DFT results

1. Sr6ZrO8 [Fm-3m]: PET-OMat-S+D3(BJ) (machine-learned potential) lowest zone-centre optic mode frequency (negative when imaginary) 68.55 cm-1, direction-averaged lattice contribution to the thermal conductivity at 300 K 5.100 W m-1 K-1, direction-averaged lattice contribution to the thermal conductivity at 300 K with every element isotopically pure 5.115 W m-1 K-1
2. WTaAl2 [Cmmm]: SevenNet-0 (machine-learned potential) (remark: doubtful: it relaxed to a cell whose proportions differ from the given one's by over 8%) lowest zone-centre optic mode frequency (negative when imaginary) 44.98 cm-1
3. Pb2BiInS5 [Cmc21]: r²SCAN lowest zone-centre optic mode frequency (negative when imaginary) 12.37 cm-1
4. La2Pd2PBiO2 [P4mm]: GGA-PBEsol lowest zone-centre optic mode frequency (negative when imaginary) 45.81 cm-1
5. Ti6SeO5 [P-62m], -1% biaxial strain in the (10-10) plane: GGA-PBEsol lowest zone-centre optic mode frequency (negative when imaginary) 175.7 cm-1
6. AgBaIrH6 [F-43m]: PBEsol+D3(BJ)-ATM lowest zone-centre optic mode frequency (negative when imaginary) 28.83 cm-1, average electronic part of the relative permittivity 5.453, n_avg (long-wavelength limit, mean over directions) 2.335, birefringence (ne − no) 0.000
7. Ta2NiPdAl2 [C2/m]: HSE lowest zone-centre optic mode frequency (negative when imaginary) 83.36 cm-1
8. FeRhPt4 [Amm2]: GGA-PBEsol lowest zone-centre optic mode frequency (negative when imaginary) 82.54 cm-1
9. LiICl2 [P63/mmc]: optB88-vdW lowest zone-centre optic mode frequency (negative when imaginary) -29.65 cm-1
10. Mg4ZnS3Se2 [R3m]: r²SCAN lowest zone-centre optic mode frequency (negative when imaginary) 37.60 cm-1
11. Al4NP2As [Pm]: GGA-PBEsol lowest zone-centre optic mode frequency (negative when imaginary) 76.77 cm-1
12. Cs2KOI [P4/mmm]: GGA-PBEsol lowest zone-centre optic mode frequency (negative when imaginary) 13.94 cm-1